First-principles data

Bi2MgTiO6 (space group No. 146) was studied in r2SCAN, where its shear modulus G equals 44 GPa and its E equals 115 GPa.